Within RPBE, substitutional Si on Al sites at the Σ3 (112)[11̄0] STGB in CsCl-structured NiAl (GB solute coverage = 1.24 atoms nm⁻²) (remark: not checked against measurements) is found to have a segregation energy from the same sort of site in bulk NiAl (negative if bound) at the most stable site of -0.11 eV.